Computed values

gas-phase reaction Ga(allyl)Me2 → GaMe2 + allyl
functional: ωB97M-V//PBE0-D3(BJ)
remark: not checked against measurements
bond dissociation enthalpy at 298 K: 250.3 kJ mol⁻¹
reaction free energy at 298 K and 1 bar: 202 kJ mol⁻¹
reaction free energy at 500 K and 1 bar: 168 kJ mol⁻¹
reaction free energy at 700 K and 1 bar: 134 kJ mol⁻¹

alpha-Al2O3, H_i center, M_tot = 0 μ_B at q = +1, M_tot = 1 μ_B at q = 0
functional: DFT-HSE06
remark: one charge is never the lowest (negative U); one vibration describes it poorly; such values missed their lab check
Huang–Rhys factor for lattice relaxation after the charge-state change 0 → +1, evaluated in charge state +1: 27
accepting-mode phonon energy ħΩ for charge state +1, along the +1/0 configuration coordinate: 164 meV
accepting-mode phonon energy ħΩ for charge state 0, along the +1/0 configuration coordinate: 73 meV

Si, Mn_i-B_Si, charge 0, spin 2, about Cs symmetry, nucleus: Si with 1 B at 2.08 Å and 3 Si at 2.39 Å, 4.32 Å from the atom with the most spin
functional: r²SCAN on HSE06 geometries
net unpaired spin inside the atomic Voronoi polyhedron: 0.009 electrons

amorphous MoO3 with 4.1 OH/nm² (model of the native oxide on Mo), reaction C3H9Si* + H2O → C3H10OSi + H* at a full inhibitor layer of (dimethylamino)trimethylsilane (bound by SiMe3(NMe2) + H* → SiC3H9* + C2H7N; 2.7 per nm²), A = 1.46 nm², P = 10 Pa
functional: transition-state theory on r²SCAN+rVV10
remark: this method missed its lab check on layers' densities and losses; an approximate top, which may be no true saddle; one patch of a glass that a learned potential made; with estimated vibrations
log10 of the forward prefactor in s⁻¹ at 250 °C, with the adsorbed state as the initial state: 11.9
log10[k(250 °C)/s⁻¹] for the adsorbed precursor state reacting: -0.1

polar o-Hf0.5Zr0.5O2 co-doped with cation-site Ga (6.25%) and anion-site F (3.12%), zero stress, single Hf15Zr15Ga2O62F2 SQS cell, homogeneous polarization switching with polar and spacer layers interchanged
functional: r²SCAN+rVV10
remark: not checked against measurements
energy of the switched state relative to the initial state, with the dopant sites unchanged: 34.8 meV per formula unit
spontaneous polarization Ps (half the switched charge along c): 46.9 μC cm⁻²

the gas-phase reaction CH3C(CH2)OH → CH3C(CH2)O + H
functional: a collision-limit estimate on PBE0-D3(BJ) with Lindemann falloff
remark: not checked against measurements
log k upper limit (base 10, k in s⁻¹) at 300 °C and 100 Pa N2: -13.8

zinc blende GeSi, B_i center, ordered host, defect in charge state +1
functional: DFT-HSE06
remark: from a small supercell, whose images affect the defect strongly
on-site force constant of B along the softest direction: 5.7 eV/Å²
intermediate principal value of the onsite force-constant tensor Φii of the boron atom: 5.7 eV/Å²
maximum principal value of the onsite force-constant tensor Φii of the boron atom: 18.5 eV/Å²

antipolar orthorhombic (Pbca) ZrO2 with Ce on 12.5% of the cation sites, with the dopants clustered on neighbouring sites, stress-free, Zr28Ce4O64 cell
functional: r²SCAN+rVV10
remark: not checked against measurements
energy relative to the polar orthorhombic Pca2_1 phase: -8.6 meV per formula unit

the gas-phase dissociation GeH2(NCMe) → GeH2 + MeCN, NCMe: acetonitrile
functional: B2GP-PLYP-D3(BJ)//ωB97X-D3(BJ)
remark: not checked against measurements
BDE at 0 K: 0.71 eV

OH-terminated α-cristobalite SiO2(101) with 4.9 single Si-OH groups per nm², band of the O-H stretch of weakly hydrogen-bonded OH bonded to Si (one mode per cell) at the reacting site after the step Mo(CO)6 → Mo(CO)5* + CO, A_cell = 1.6 nm²
functional: DFT-PBEsol
remark: the product may have lower forms
average length of the stretching bonds: 0.973 Å

the gas-phase dissociative electron attachment e⁻ + PbI4 → PbI3 + I⁻
functional: r²SCAN-D4//ωB97X-D3(BJ)
remark: not checked against measurements
minimum energy thermochemically required for the reaction at 0 K: -1.56 eV

*SiClI3 → *SiClI2 + *I on the Ni/Si-terminated NiSi(111) facet
functional: RPBE//rev-vdW-DF2
remark: not checked against measurements
reaction energy for separately adsorbed reactants and products: -1.56 eV

layered hexagonal (held flat) Al0.67Sc0.33N with La on 16.7% of the cation sites, clamped to the wurtzite phase's (0001) plane at +2% biaxial strain, one quasi-random Al24Sc16La8N48 cell
functional: DFT (LDA)
remark: not checked against measurements
a: 3.459 Å
unit-cell edge c: 4.607 Å

Ir(111) with one Ir atom 2.2 Å below the surface replaced by Cu
functional: rev-vdW-DF2
Cu height above the topmost atoms of the clean surface: -2.24 Å
distance of Cu from the ideal lattice position: 0.06 Å
d_min(Cu–Ir): 2.68 Å
net Bader charge of Cu: 0.37 e
maximal displacement magnitude among host atoms: 0.05 Å

Sn_Ti in TiSi2(111) (C54 phase, Si-terminated, site depth 1.8 Å), indexed with a < b < c, Sn off-site after relaxation
functional: r²SCAN+rVV10 on rescaled rev-vdW-DF2 geometries
remark: the same calculation in rev-vdW-DF2 missed its lab check on pure metals; the clean surface is partly reconstructed; metastable, as the impurity lies lower away from the site
substitution energy E_sub (Sn from solid α-Sn, Ti to solid Ti): 3.64 eV
segregation energy ΔE_seg referenced to a like site 4.7 Å beneath the surface (negative values favour this site): -1.28 eV

bare AlN(10-10), surface Al atom (bonded to 3 N, and to N of the adsorbate; 0.1 Å below the adsorbate-free surface's top heavy atom) beside intact adsorbed NF3, coverage 1.08 per nm²
functional: r²SCAN+rVV10
remark: at best metastable, as a reacted form is lower
shortest Al–N bond length: 1.77 Å
Al-N bond length (max): 1.85 Å
Al–N bond length to the adsorbate: 2.27 Å

HCl adsorbed on bare amorphous InGaZnO4, coverage 0.86 per nm², intact
functional: r²SCAN+rVV10
remark: not checked against measurements; one small patch, and a learned potential made the glass; at best metastable, as a reacted form is lower in r2SCAN+rVV10
Ead (negative values indicate attraction to the surface): -0.53 eV

Zn at the Σ5 (310)[001] symmetric tilt grain boundary in fcc Rh, one solute atom per 0.91 nm²
functional: DFT-PBEsol
remark: the same calculation in r2SCAN missed its lab check
minimum segregation energy over all sites, relative to a substitutional site in bulk Rh (negative if bound): -0.20 eV

amorphous InZnO_x (In/Zn = 1/1), Zn atom (bonded to 4 O; 3.43 Å from the defect) at an O vacancy holding two H (charge +2; as one H on metal and a hydroxyl; the missing O was bonded to 4 In; nearest metals In at 2.0 Å, In at 2.1 Å, In at 2.4 Å, In at 2.6 Å and In at 3.5 Å)
functional: DFT-r2SCAN
remark: such values missed their lab check; a learned potential made the glass
⁶⁷Zn NMR quadrupolar coupling parameter C_Q: 12.6 MHz
asymmetry parameter of the nuclear quadrupole interaction: 0.75

gas-phase ion-pair formation e⁻ + ZnEtF → ZnEt⁺ + F⁻ + e⁻
functional: PBE0-D3(BJ)//ωB97X-D3(BJ)
remark: not checked against measurements
minimum energy thermochemically required for the reaction at 0 K: 9.07 eV

layered hexagonal phase of GaN containing zinc at 12.5% and titanium at 12.5% of the cation sites, constrained to stay flat, unstressed, disorder represented by a single Ga36Zn6Ti6N48 quasirandom cell
functional: DFT (LDA)
remark: not checked against measurements
relative energy (wurtzite phase = 0): 320.9 meV per formula unit

B2 RuAl in Pm-3m, In_Al center
functional: RPBE
remark: not checked against measurements
defect relaxation volume: 7.4 Å3
dE_f/dε for biaxial strain in the (001) plane, tension positive: -95 meV/%
strain derivative of the defect formation energy under uniaxial tension along [100]: -32 meV/%

gas-phase dissociative ionization e⁻ + InCl2(OPh) → InCl(OPh) + Cl⁺ + 2 e⁻
functional: ωB97M-V//ωB97X-D3(BJ)
remark: not checked against measurements
minimum energy thermochemically required for the reaction at 0 K: 16.68 eV

additional gallium atom in the amorphous Si2N2O matrix, +1 charge state, average over supercells
functional: r²SCAN+rVV10 on r²SCAN geometries
remark: not checked against measurements; a learned potential made the glass; the guest binds to a flaw of the glass in some cells
migration barrier over 10 Å from the lowest-energy site: 2.94 eV